Formula; Space group; expt.; Functional; Result
cubic scandium digermanate; Fd-3m; -; r²SCAN; calculated band gap 4.26 eV
FeAl6; Cmcm; density = 3.407 g/cm³ (X-ray); r²SCAN; "density 3.52 g/cm³; energy above competing phases 6 meV/atom; cohesive energy 3.87 eV/atom; states at Fermi level 0.33 per eV per atom"
rhombohedral V8Ga; R-3; -; r²SCAN; formation energy -0.09 eV/atom
hexagonal ZrMn6GaGe5(10-10) slab; P-6m2; -; r²SCAN; surface energy 1.52 J/m2
cubic K2LiMnH6; Fm-3m; -; r²SCAN; net magnetic moment 0.40 μB/atom
orthoferrite TmFeO3; -; density = 8.15 g/cm³ (orthorhombic perovskite); r2SCAN+U; "density 8.27 g/cm³; energy above competing phases -24 meV/atom"
InVO4; Cmcm; InVO4 (phase not stated): density = 4.61 g/cm³ (crystalline phase); r²SCAN; "density 4.69 g/cm³; energy above competing phases -44 meV/atom; cohesive energy 5.33 eV/atom"
trigonal ZrCu2P2; P-3m1; -; PBEsol; "shear modulus 62 GPa; Young's modulus 163 GPa"